DFT results

PBE gives the (100) surface of AlTaO4 (space group C2/m) (5.8 Å film) an ionization energy of 7.67 eV. SevenNet-0 (machine-learned potential) gives the (11-20) surface of GaAlAsSb (space group R3m) (6.3 Å film) a surface energy of 0.43 J/m2. r2SCAN predicts that the point defect Zn_{Ag} in tetragonal silver indium disulfide (1/8 substitution) has a lattice constant a of 5.848 Å, a lattice constant c of 11.47 Å, a mean distance from the doped site to its 4 nearest neighbours of 2.387 Å and a change in volume per atom of -0.236 %. PBEsol predicts that the point defect V_{O}⁰ (site 4 of 8) in LaScTa2O8 (space group No. 8) (24-atom host supercell) has a calculated widest gap near the Fermi level of 2.393 eV and a calculated gap between filled and empty levels of 0.874 eV. PBEsol predicts that the point defect Sn_{Hg}⁰ in CdHgSnS4 (space group No. 82) (relative to the pure elements, supercell of 35 atoms) has a defect formation energy of 0.41 eV. PBE+D3(BJ) predicts that a free-standing 2D crystal of In3GaSe4 (space group No. 6) (1L) (remark: doubtful) has an electron affinity of 4.41 eV. vdW-DF gives the (100) face of Pt2GeSi (space group No. 51) (7.4 Å thin film) (remark: doubtful: it includes the strain energy of another functional's geometry) a surface energy of 0.52 J/m2. HSEsol predicts that the (11-20) face of Al2PAs (space group No. 160) (11.9 Å thin film) has an ionization energy of 5.99 eV. PBEsol predicts that the (010) face of TiGeSi (space group No. 43) (8.6 Å thin film) has a work function of 3.90 eV. r2SCAN gives the (001) face of CrF2 (chromous fluoride) (space group No. 14) (4.7 Å thin film) a largest spin moment on one atom of 3.767 μB. PW91 gives the (100) face of TiTaSi2 (space group No. 71) (3.6 Å thin film) (remark: doubtful) a density of states within about 0.2 eV of the Fermi level of 0.984 states/eV per atom. MACE-MPA-0 (machine-learned potential) gives In2Te3 (space group R-3m) (remark: doubtful: it includes the strain energy of another functional's geometry) an energy of formation of -0.26 eV/atom. Experiment gives In2Te3 (ZnS type, F-43m) a formation enthalpy of -199 kJ/mol (298 K).